LDA predicts that GaAlN2 [P3m1, #156] has a theoretical smallest direct gap of 3.057 eV.